Calculated properties

We ran rev-vdW-DF2 on SiH₂OC(CH₃)(CHC(CH₃)(O)) on the (211) surface of rhodium (remark: this method missed its lab check; some starts fell apart, so it may be short-lived) and found that its formation energy relative to CH₄(g), H₂O(g), SiH₄(g) and H₂(g) is 1.40 eV. When OH on Ir(111) with 5.8 preadsorbed O atoms per nm² (1.03 nm² cell) is calculated with RPBE//rev-vdW-DF2 (remark: the same calculation in rev-vdW-DF2 missed its lab check on clean surfaces), the ΔE_form (ref. H₂O(g) and H₂(g)) is 0.61 eV and the change in E_ads with respect to the pristine surface (positive = less strongly bound) is -0.06 eV. We ran optB88-vdW//rev-vdW-DF2 on Al(N(CH₃)₂)* on Al/Ir-terminated IrAl(110) (remark: the same calculation in rev-vdW-DF2 missed its lab check) and found that its ΔE_f [Al(s), CH₄(g), NH₃(g), H₂(g) reference] is -0.50 eV. When interstitial F in amorphous Ga-Zn oxide (Ga:Zn = 2:1) (at a site where it rests at charge -1 as a fluoride ion, with F bonded to Ga at 2.05 Å, Ga at 2.05 Å, Fermi level at the conduction band minimum, against ½F2) is calculated with HSE06 (remark: a learned potential made the glass; not checked against measurements; one site in one model), the E_f (q = -1) is -3.41 eV. We ran r2SCAN+rVV10//rev-vdW-DF2 on an adsorbed Mo atom on C-covered Mo(321) (C coverage 7.2 nm⁻²) (1.11 nm² cell) (remark: the same calculation in rev-vdW-DF2 missed its lab check on clean surfaces; the surface itself rearranges) and found that its formation energy, Mo(s) reference is -0.82 eV and its change in E_ads with respect to the pristine surface (positive = less strongly bound) is -1.40 eV. When Al(N(CH3)2)(acac) adsorbed on Al-terminated θ-CuAl2(001) (acac: acetylacetonate) is calculated with r2SCAN+rVV10//rev-vdW-DF2 (remark: the same calculation in rev-vdW-DF2 missed its lab check), the formation energy relative to Al(s), CH₄(g), H₂O(g), NH₃(g) and H₂(g) is 3.94 eV. We ran HSE06 (relaxed in HSE06) on substitutional Cl on the O site in amorphous In-Zn-O (In:Zn = 1:1) (at an O site originally bonded to Zn at 1.93 Å, In at 2.11 Å, In at 2.13 Å, In at 2.62 Å, Fermi level at the conduction band minimum, against ½Cl2 and ½O2) (remark: a learned potential made the glass; not checked against measurements; one site in one model; in a larger cell the conduction band may take its electrons; includes a lasting rearrangement of the glass) and found that its E_f (q = -1) is 2.82 eV. When F at an interstitial site in amorphous In-Ga-Zn oxide (In:Ga:Zn = 4:1:1 at. ratio) (at a site where it rests at charge -1 as a fluoride ion, with F bonded to In at 2.11 Å, In at 2.18 Å, Fermi level at the conduction band minimum, against ½F2) is calculated with HSE06 (relaxed in HSE06) (remark: a learned potential made the glass; not checked against measurements; one site in one model), the E_f (q = -1) is -3.24 eV. We ran rev-vdW-DF2 on SiClI₂ on δ-Ni₂Si(100), Ni-terminated, in the b < a < c axis setting (remark: this method missed its lab check; a bond is so stretched that an adsorbate may be little more than its pieces; some starts fell apart, so it may be short-lived) and found that its formation energy relative to HCl(g), SiH₄(g), HI(g) and H₂(g) is -4.86 eV. We ran DD-PBE0 on chlorine substituting for oxygen in amorphous Ga₂O₃ (at an O site originally bonded to Ga at 1.83 Å, Ga at 1.91 Å, Ga at 1.92 Å, Fermi level at the conduction band minimum, against ½Cl2 and ½O2) (remark: a learned potential made the glass; not checked against measurements; one site in one model; the ion has left its site, so it's more like an interstitial near a neutral vacancy) and found that its E_f (q = -1) is 2.61 eV. When Mo(N(CH₃)₂) adsorbed at the (110) face of Mo₅Si₃ with Si termination is calculated with r2SCAN+rVV10//rev-vdW-DF2 (remark: the same calculation in rev-vdW-DF2 missed its lab check), the ΔE_f [Mo(s), CH₄(g), NH₃(g), H₂(g) reference] is 1.95 eV. We ran RPBE//rev-vdW-DF2 on atomic C adsorbed on Si-terminated C54-TiSi2(111) (remark: the same calculation in rev-vdW-DF2 missed its lab check; the surface itself rearranges) and found that its ΔE_form (ref. CH₄(g) and H₂(g)) is 1.90 eV. When interstitial O in amorphous In-Ga-Zn oxide (In:Ga:Zn = 10:1:1) (at a site where it rests at charge 0 as a peroxide ion, with O bonded to In at 2.28 Å, In at 2.28 Å, and O bonded to Ga at 1.92 Å, In at 2.23 Å, In at 2.60 Å, Fermi level at the conduction band minimum, against ½O2) is calculated with HSE06 (relaxed in HSE06) (remark: a learned potential made the glass; not checked against measurements, and a related check on crystals missed; one site in one model), the E_f (q = 0) is 0.99 eV. When V_O + 1H defect complex in low-density a-InGaZnO₄, ρ = 4.75 g cm⁻³ (mean over sites, Fermi level at the conduction band minimum, against ½O2 and ½H2) is calculated with DD-PBE0 (remark: a learned potential made the glass; not checked against measurements), the E_f (q = +1) is 3.98 eV. We ran optB88-vdW//rev-vdW-DF2 on the SiH₂CH₃/Ni(111) adsorption system (remark: the same calculation in rev-vdW-DF2 missed its lab check) and found that its ΔE_form with CH₄, SiH₄ and H₂ gases as the energy reference is -1.43 eV. We ran RPBE//rev-vdW-DF2 on NH₂ on CH-precovered Ru(0001) (9.8 CH/nm²) (1.02 nm² cell) (remark: the same calculation in rev-vdW-DF2 missed its lab check on clean surfaces) and found that its ΔE_form (ref. NH₃(g) and H₂(g)) is -0.02 eV and its change in E_ads with respect to the pristine surface (positive = less strongly bound) is 0.16 eV. We ran RPBE//rev-vdW-DF2 on the CH₃CH₂C(O)CCHCHC/Co(0001) adsorption system (remark: the same calculation in rev-vdW-DF2 missed its lab check) and found that its ΔE_form with CH₄, H₂O and H₂ gases as the energy reference is 9.73 eV. When PH adsorbed on Ru/Si-terminated CsCl-type RuSi(110) is calculated with rev-vdW-DF2 (remark: this method missed its lab check), the ΔE_form (ref. PH₃(g) and H₂(g)) is -0.90 eV. We ran RPBE//rev-vdW-DF2 on Al(CH₂CHCH₂)(C₂H₅)(ads) on CoAl(110) with Al/Co termination (remark: the same calculation in rev-vdW-DF2 missed its lab check) and found that its energy of formation from Al(s), CH₄(g) and H₂(g) is 3.74 eV. When cyclo[CH₂CH₂CHCHCH]* on Ni/Si-terminated NiSi(111) is calculated with RPBE//rev-vdW-DF2 (remark: the same calculation in rev-vdW-DF2 missed its lab check), the ΔE_form (ref. CH₄(g) and H₂(g)) is 4.75 eV. When interstitial hydrogen near the interface between amorphous Al₂O₃ and the underlying amorphous In₃GaZn₂O₈ (0.2 Å into the amorphous Al2O3 from interface 2, bonded to 1 O at charge +1, bonded to 1 Ga at charge -1, Fermi level at the VBM of amorphous In3GaZn2O8, against H2 molecules) is calculated with HISS (remark: one site in one model; not checked against measurements), the E_f (q = -1) is 4.19 eV. We ran rev-vdW-DF2 on MoBr₂ adsorbed on the Si-terminated (112) surface of tetragonal MoSi₂ (remark: this method missed its lab check) and found that its energy of formation from Mo(s), HBr(g) and H₂(g) is -3.08 eV. We ran optB88-vdW//rev-vdW-DF2 on atomic Sc adsorbed on Al/Sc-terminated Al3Sc(111) precovered with 13.8 Al per nm² (1.16 nm² cell) (remark: the same calculation in rev-vdW-DF2 missed its lab check on clean surfaces) and found that its formation energy, Sc(s) reference is 0.68 eV and its change in E_ads with respect to the pristine surface (positive = less strongly bound) is 0.23 eV. We ran rev-vdW-DF2 on TaNF2 adsorbed on N-terminated ε-TaN(10-11) (remark: this method missed its lab check) and found that its ΔE_f [Ta(s), HF(g), NH₃(g), H₂(g) reference] is -5.36 eV. When an O vacancy near the interface of SiO2 on the polar faces of GaN (1.8 Å into the amorphous SiO2 from interface 2, the N face, (000-1), of GaN against SiO2, at a site bonded to 1 Ga + 1 Si, Fermi level at the VBM of GaN, against O2 molecules) is calculated with HSE06 (remark: one site in one model; the defect moves or rebonds away from this site; not converged with the cell's size; not checked against measurements), the E_f (q = +2) is -0.18 eV and the E_f (q = +1) is 2.55 eV. When interstitial O₂ in amorphous In-Ga-O (In:Ga = 2:1) (mean over sites beside voids, Fermi level at the conduction band minimum, against O2 gas) is calculated with HISS (remark: a learned potential made the glass; not checked against measurements, and a related check on crystals missed; without dispersion), the E_f (q = 0) is 1.42 eV, the E_f (q = -1) is -0.01 eV and the E_f (q = -2) is -0.75 eV. We ran HSE06 (relaxed in HSE06) on self-trapped holes (a peroxide at charge +2) in amorphous In-Ga-Zn oxide (In:Ga:Zn = 4:2:3) (on atoms within a few Å of an O site at the top of the valence band, originally bonded to Zn at 1.90 Å, In at 2.04 Å, In at 2.17 Å, Fermi level at the conduction band minimum, against the perfect film) (remark: a learned potential made the glass; not checked against measurements, and a related check on crystals missed; one site in one model) and found that its E_f (q = +2) is 2.26 eV and its E_f (q = +1) is 1.52 eV. We ran r2SCAN+rVV10//rev-vdW-DF2 on the HCOO/Pt(111) adsorption system (remark: the same calculation in rev-vdW-DF2 missed its lab check) and found that its ΔE_form with H₂O, CH₄ and H₂ gases as the energy reference is 1.74 eV. When oxygen vacancy (V_O) in the vicinity of the Si₄O₅N₂/Si(001) interface (0.6 Å into the amorphous Si4O5N2 from interface 1, at a site bonded to 2 Si, Fermi level at the VBM of Si, against O2 molecules) is calculated with HISS (remark: one site in one model; not checked against measurements), the E_f (q = +2) is 6.48 eV, the E_f (q = +1) is 6.55 eV, the E_f (q = 0) is 6.20 eV, the E_f (q = -1) is 7.98 eV and the E_f (q = -2) is 10.33 eV. We ran r2SCAN+rVV10//rev-vdW-DF2 on CH₃CCHC(ads) on CoSi₂(110) with Co/Si termination (remark: the same calculation in rev-vdW-DF2 missed its lab check) and found that its ΔE_form (ref. CH₄(g) and H₂(g)) is 4.62 eV. When the CF₃C(O)CC(O)CF₂O/Cu(111) adsorption system is calculated with r2SCAN+rVV10//rev-vdW-DF2 (remark: the same calculation in rev-vdW-DF2 missed its lab check), the formation energy relative to H₂O(g), CH₄(g), HF(g) and H₂(g) is 10.44 eV. When SiCl₂I(ads) on PtSi(011) (b < a < c setting) with outermost Si layer is calculated with optB88-vdW//rev-vdW-DF2 (remark: the same calculation in rev-vdW-DF2 missed its lab check), the formation energy relative to HCl(g), SiH₄(g), HI(g) and H₂(g) is -3.61 eV.